First-principles data

r2SCAN+rVV10 with independent particles and HSE06's gap, where absorption reaches 1 per μm run on rhombohedral Ba10N5Br4Cl (space group R-3m) (remark: 0.49 eV above the gap) finished: photon energy at which the absorption coefficient reaches 1 μm⁻¹ = 2.39 eV
r2SCAN+rVV10 with independent particles and HSE06's gap, where absorption reaches 1 per μm run on trigonal CsAu3Te2 (space group P-3m1) (remark: by direct transitions alone, 0.23 eV above the indirect gap) finished: photon energy at which the absorption coefficient reaches 1 μm⁻¹ = 2.70 eV
PBEsol with independent particles and HSE06's gap, where absorption reaches 1 per μm run on monoclinic cesium diuranate (space group C2/m), gap: HSE06, wavelength: 589, thickness: 500 finished: photon energy at which the absorption coefficient reaches 1 μm⁻¹ = 3.94 eV
r2SCAN with independent particles and r2SCAN's gap, where absorption reaches 1 per μm run on monoclinic LiBa2Fe2N3 (space group C2/c), gap: own, wavelength: 589, thickness: 500 (remark: by direct transitions alone, 0.11 eV above the indirect gap) finished: photon energy at which the absorption coefficient reaches 1 μm⁻¹ = 0.82 eV
r2SCAN with independent particles and HSE06's gap, where absorption reaches 1 per μm run on rhombohedral GaAlSe2 (space group R3m), gap: HSE06, wavelength: 589, thickness: 500 (remark: by direct transitions alone, 0.59 eV above the indirect gap) finished: photon energy at which the absorption coefficient reaches 1 μm⁻¹ = 2.44 eV
r2SCAN with independent particles and HSE06's gap, where absorption reaches 1 per μm run on monoclinic Na3CdTcO6 (space group C2) finished: photon energy at which the absorption coefficient reaches 1 μm⁻¹ = 2.18 eV
r2SCAN with independent particles and HSE06's gap, where absorption reaches 1 per μm run on orthorhombic LiTi6Nb3O20 (space group Cmm2) (remark: by direct transitions alone, 0.56 eV above the indirect gap) finished: photon energy at which the absorption coefficient reaches 1 μm⁻¹ = 3.98 eV
r2SCAN+rVV10 with independent particles and HSE06's gap, where absorption reaches 1 per μm run on orthorhombic Cs3VS4 (space group Pnma) finished: photon energy at which the absorption coefficient reaches 1 μm⁻¹ = 2.96 eV